{"formula": "KCdSb (potassium cadmium antimonide)", "sg": "No. 129", "case": "interstitial antimony", "xc": "HSE06 hybrid DFT", "charge-state transition level (+/0) referenced to the VBM [eV]": 0.36, "charge-state transition level (+/0) under the CBM [eV]": 0.01}
{"formula": "Ba3Pt2O7 (barium platinum oxide)", "sg": "No. 9", "case": "(130) face, outermost layer Ba (out of Ba6O), subsurface Ba and, on the other side, outermost layer Ba5O (out of Ba6O), subsurface 4 O", "xc": "r2SCAN meta-GGA", "mean surface energy γ [J/m2]": 0.72, "mean direction-averaged surface stress (tensile positive) [N/m]": 0.8}
{"formula": "Pd6Pt3Sn", "sg": "P21/m", "case": "neutral Pt vacancy, site 2e at 0.95 0.25 0.6, Pt-rich", "xc": "r2SCAN meta-GGA", "remark": "ends as Sn on Pt's site beside a vacancy of Sn", "unrelaxed E_form [eV]": 1.24, "change in total magnetic moment [μB]": 0.0}
{"formula": "La3BiO7 (lanthanum bismuth oxide)", "sg": "No. 63", "case": "(001) face, outermost layer half a layer of LaBi, subsurface 2 O", "xc": "r2SCAN meta-GGA", "computed E_g(surface) [eV]": 1.11}
{"formula": "FeB-type EuCu(001) surface", "case": "outermost layer Cu, subsurface Eu", "xc": "r2SCAN meta-GGA", "outward relaxation of surface Cu atoms relative to the slab center [Å]": -0.34}
{"formula": "wurtzite-stannite Cu2HgSiSe4", "case": "lanthanum substitutional on mercury", "xc": "DD-RSH-CAM", "charge-state transition level (+/0) referenced to the VBM [eV]": 1.45, "charge-state transition level (+/0) under the CBM [eV]": 0.00}
{"formula": "YAlGe", "sg": "Cmcm", "case": "(010) surface, ending in half a plane of Al over Ge", "xc": "r2SCAN meta-GGA", "outward relaxation of surface Al atoms relative to the slab center [Å]": -0.40}
{"formula": "Sc2BC2(001) surface", "sg": "No. 139", "case": "outermost layer Sc, subsurface C", "xc": "r2SCAN meta-GGA", "mean tensile surface stress (τ_11 + τ_22)/2 [N/m]": 4.4}
{"formula": "tetragonal scheelite BiVO4", "sg": "I41/a", "case": "interstitial Bi", "xc": "HSE06 hybrid DFT", "charge-state transition level (3+/2+) referenced to the VBM [eV]": 2.31, "charge-state transition level (3+/2+) under the CBM [eV]": 0.98, "charge-state transition level (2+/+) referenced to the VBM [eV]": 3.20, "charge-state transition level (2+/+) under the CBM [eV]": 0.09}
{"formula": "Sr5SeS4", "sg": "C2/m", "case": "Sr vacancy, site 2a at 0 0 0", "xc": "r2SCAN+rVV10 with HSE06 band edges", "PL band width W(300 K) for electron capture by the -1 state [eV]": 0.38}
{"formula": "Y2O2IBr", "sg": "No. 99", "xc": "r2SCAN+rVV10", "computed 1L band gap [eV]": 4.00, "computed smallest direct gap of the isolated layer [eV]": 4.44, "computed monolayer band gap with spin-orbit coupling [eV]": 3.90}
{"formula": "GaAs (gallium arsenide)", "case": "complex of a sulfur substitutional on arsenic and a nitrogen substitutional on arsenic", "xc": "r2SCAN meta-GGA", "remark": "the host may rearrange around N_As–S_As(-1)", "charge-state transition level (+/−) referenced to the VBM [eV]": 1.04}
{"formula": "intermetallic MgAgAu4(110) surface", "sg": "No. 12", "case": "outermost layer Au, subsurface Mg", "xc": "r2SCAN meta-GGA", "E_vac − E_F [eV]": 4.39}
{"formula": "CsSmSiS4", "sg": "No. 19", "case": "samarium vacancy", "xc": "r2SCAN+rVV10 with HSE06 band edges", "remark": "further charges may be stable; 4f levels left out", "charge-state transition level (2+/+) referenced to the VBM [eV]": 0.25, "charge-state transition level (2+/+) under the CBM [eV]": 3.57, "charge-state transition level (+/−) referenced to the VBM [eV]": 1.05, "charge-state transition level (+/−) under the CBM [eV]": 2.77, "charge-state transition level (−/3−) referenced to the VBM [eV]": 2.17, "charge-state transition level (−/3−) under the CBM [eV]": 1.65}
{"formula": "Ba2CoB6O12", "sg": "R-3", "xc": "r2SCAN+U", "net spin moment [Bohr magnetons per atom]": 0.14}
{"formula": "cubic Sc2O3", "case": "complex of a scandium vacancy and a zirconium substitutional on scandium", "xc": "r2SCAN meta-GGA", "metastable charge-state transition level (0/−) referenced to the VBM [eV]": 0.65, "metastable charge-state transition level (−/2−) referenced to the VBM [eV]": 0.60}
{"formula": "CdZn3Te4 (cadmium zinc telluride)", "sg": "No. 215", "case": "vacancy-mediated zinc self-diffusion, ion charge: 2, path: the easiest", "xc": "r2SCAN+rVV10 on a learned potential's paths", "activation barrier for hopping [eV]": 1.28}
{"formula": "Mg4TeSe3", "sg": "R3m", "case": "(11-20) surface, ending in Mg4TeSe3 over Mg4TeSe3", "xc": "r2SCAN+rVV10", "surface energy σ [J/m2]": 0.54}
{"formula": "Ta2VF12", "sg": "P-1", "case": "(001) surface, ending in F over F, F and Ta, from the bulk band edges", "xc": "r2SCAN+U+rVV10", "valence band maximum below the vacuum level [eV]": 6.04}
{"formula": "hexagonal La2O3", "sg": "No. 164", "case": "complex of a zirconium substitutional on lanthanum and a silicon substitutional on lanthanum", "xc": "HSE06 hybrid DFT", "remark": "the host may rearrange around Si_La–Zr_La(-2); shallow levels aren't counted", "lowest stable net charge [e]": -2}
{"formula": "beta-V2O5", "sg": "P21/m", "case": "V vacancy, site 2e at 0.74 0.25 0.22, in equilibrium with the phases into which the crystal would decompose", "xc": "r2SCAN+rVV10 with HSE06 band edges", "formation energy E_f of the defect with charge -5 for a Fermi level at the top of the valence band [eV]": 15.99}
{"formula": "La10Se19 (lanthanum selenide)", "sg": "No. 86", "case": "selenium vacancy, 8g position, fractional coordinates 0.07, 0.61, 0.75, growth environment where the defect forms most readily", "xc": "r2SCAN+rVV10 with HSE06 band edges", "remark": "further charges may be stable", "formation energy E_f of the defect with charge +2 for a Fermi level at the top of the valence band [eV]": 0.21, "formation energy E_f of the defect with charge +1 for a Fermi level at the top of the valence band [eV]": 0.67, "formation energy E_f of the defect with charge 0 for a Fermi level at the top of the valence band [eV]": 0.68, "formation energy E_f of the defect with charge -1 for a Fermi level at the top of the valence band [eV]": 1.69, "formation energy E_f of the defect with charge -2 for a Fermi level at the top of the valence band [eV]": 2.61}
{"formula": "Ca2Pt3O8 (calcium platinum oxide)", "sg": "No. 166", "xc": "r2SCAN meta-GGA", "shortest Pt–O bond length [Å]": 2.03, "shortest Ca–O bond length [Å]": 2.29}
{"formula": "Mg2TiO4", "sg": "P4122", "case": "Li on Mg's site, site 4c at 0.25 0.25 0.38", "xc": "HSE06 hybrid DFT", "charge-state transition level (+/−) referenced to the VBM [eV]": 1.02, "charge-state transition level (+/−) under the CBM [eV]": 4.21}
{"formula": "m-HfO2", "case": "complex of a strontium substitutional on hafnium and a lanthanum substitutional on hafnium", "xc": "PBE0", "remark": "the host may rearrange around La_Hf–Sr_Hf(0); the host may rearrange around La_Hf–Sr_Hf(-1)", "charge-state transition level (0/−) referenced to the VBM [eV]": 1.28}
{"formula": "intermetallic Pr2Ni2Cd(100) surface", "sg": "No. 127", "case": "outermost layer Pr, subsurface Ni", "xc": "r2SCAN meta-GGA", "mean tensile surface stress (τ_11 + τ_22)/2 [N/m]": 1.0}
{"formula": "AgZn3InS5 (silver zinc indium sulfide)", "sg": "No. 1", "case": "aluminum substitutional on zinc, on the 1a site, fractional coordinates 0.5, 0.94, 0.79", "xc": "r2SCAN with HSE06 band edges", "remark": "further charges may be stable", "unpaired electron number in the q = +1 state": 0.00, "unpaired electron number in the q = 0 state": 1}
{"formula": "La2WO6", "sg": "Pmn21", "case": "interstitial O", "xc": "r2SCAN with HSE06 band edges", "remark": "further charges may be stable", "PL band width W(300 K) for electron capture by the -1 state [eV]": 0.78}
{"formula": "Sr3Sc2O6 (strontium scandium oxide)", "sg": "No. 139", "case": "interstitial oxygen", "xc": "r2SCAN with HSE06 band edges", "remark": "further charges may be stable", "charge-state transition level (0/2−) referenced to the VBM [eV]": 1.25, "charge-state transition level (0/2−) under the CBM [eV]": 2.80}
{"formula": "orthorhombic LaLuO3", "case": "fluorine substitutional on oxygen, 4c position, (x, y, z) = (0.45, 0.25, 0.62)", "xc": "r2SCAN with HSE06 band edges", "remark": "further charges may be stable", "photoluminescence linewidth at room temperature for recombination of a valence-band hole with the defect in charge state -1 [eV]": 0.62}
{"formula": "KTlO2 (potassium thallium oxide)", "sg": "No. 166", "case": "interstitial hydrogen atom", "xc": "HSE06 hybrid DFT", "charge-state transition level (+/0) referenced to the VBM [eV]": 2.05, "charge-state transition level (+/0) under the CBM [eV]": 0.03}
{"formula": "BaSi2O5", "sg": "C2/c", "case": "(001) surface, ending in half a plane of Ba over O", "xc": "r2SCAN meta-GGA", "surface energy σ [J/m2]": 0.69}